{"formula": "AlGaS2Se", "sg": "Cmc21", "case": "+1.6% biaxial strain in the (010) plane, other dimensions held", "xc": "vdW-DF-cx", "hole mass (harmonic mean over directions) [m_e]": 0.863}
{"formula": "CdGaSiN3", "sg": "#9", "case": "in the unit cell of ZnGaSiN3", "xc": "DD-r²SCANH", "computed band gap [eV]": 4.06}
{"formula": "Mg6SnSSe6", "sg": "#160", "xc": "SevenNet-0 (machine-learned potential)", "shear modulus (Hill average) [GPa]": 29.84, "Young's modulus (Hill average) [GPa]": 77.12, "elastic constant C11 [GPa]": 98.37, "elastic constant C12 [GPa]": 43.15, "elastic constant C13 [GPa]": 40.85, "elastic constant C33 [GPa]": 110.9}
{"formula": "CaSc2Te4", "sg": "#97", "case": "in the unit cell of CaAl2Te4", "xc": "GGA-PBEsol", "elastic constant C11 [GPa]": 32.01, "elastic constant C12 [GPa]": 23.48, "elastic constant C13 [GPa]": 24.90, "elastic constant C33 [GPa]": 115.6, "elastic constant C44 [GPa]": -27.49}
{"formula": "C6H6O7", "sg": "P212121", "case": "at 1.5 GPa", "xc": "rVV10", "remark": "doubtful", "electron effective mass [m_e]": 5.29}
{"formula": "Bi2Te3", "sg": "C2/m", "xc": "r²SCAN+D3(BJ)", "mean distance from the Bi site to its 6 nearest neighbours [Å]": 3.154}
{"formula": "1T-chromium ditelluride", "sg": "#164", "case": "in the unit cell of NbTe2", "xc": "LDA", "computed band gap [eV]": 0.00}
{"formula": "C4H24Cl2N8NiO8S4", "sg": "P-1", "xc": "rVV10", "magnetic moment [μB/atom]": 0.04}
{"formula": "Pb6Si3C", "sg": "#119", "xc": "r²SCAN", "formation energy [eV/atom]": 0.51}
{"formula": "TiPSe", "sg": "#71", "xc": "r²SCAN", "density of states within about 0.2 eV of the Fermi level [states/eV per atom]": 0.144}
{"formula": "KRb3I4", "sg": "#65", "xc": "CAM-B3LYP", "computed smallest direct gap [eV]": 7.593}
{"formula": "Sn2MgO3", "sg": "#31", "case": "(001) in-plane biaxial strain of +1%", "xc": "r²SCANh", "computed band gap [eV]": 2.18}
{"formula": "MgTiCdGa", "sg": "#47", "case": "(010) in-plane biaxial strain of -0.5%", "xc": "LDA", "computed band gap [eV]": 0.00}
{"formula": "ZrTiFe2Ir2In2", "sg": "#115", "xc": "HSE06", "computed band gap [eV]": 1.07}
{"formula": "HfTi3Si2C6", "sg": "P3m1", "case": "+0.8% uniaxial strain along [11-20]", "xc": "PBEsol+DMFT", "largest lasting moment of a d shell in the paramagnet [μB]": 0.028, "largest instantaneous moment of a d shell [μB]": 1.468}
{"formula": "UHf2O6", "sg": "C2/m", "xc": "GGA-PBEsol", "magnetic moment [μB/atom]": 0.22}
{"formula": "FeAgO4", "sg": "#82", "case": "(100) in-plane biaxial strain of +1.6%", "xc": "LDA", "density of states within about 0.2 eV of the Fermi level [states/eV per atom]": 0.638, "spin polarisation near the Fermi level [%]": 64.04, "largest spin moment on one atom [μB]": 0.613}
{"formula": "La2Te2S", "sg": "R-3m", "case": "-3% biaxial strain in the (0001) plane", "xc": "HSE06+D3", "computed band gap [eV]": 1.40}
{"formula": "germanium ditelluride", "sg": "#122", "xc": "SOGGA", "volume [Å³/atom]": 30.5}
{"formula": "TaW3S4Te4", "sg": "#6", "xc": "rev-vdW-DF2", "volume [Å³/atom]": 22.2}
{"formula": "MnNi5Cu6", "sg": "#71", "xc": "SevenNet-0 (machine-learned potential)", "volume [Å³/atom]": 11.5}
{"formula": "Mg7CdO8", "sg": "#166", "xc": "r²SCAN", "computed smallest direct gap [eV]": 3.128}
{"formula": "cubic perovskite lead titanate", "xc": "GW (G₀W₀@r²SCAN)", "computed band gap [eV]": 3.16}
{"formula": "neptunium tetrabromide", "sg": "#141", "case": "(100) in-plane biaxial strain of +0.75%", "xc": "optB86b-vdW+U+SOC", "largest spin moment on one atom [μB]": 2.238, "largest orbital moment on one atom, in size [μB]": 0.127}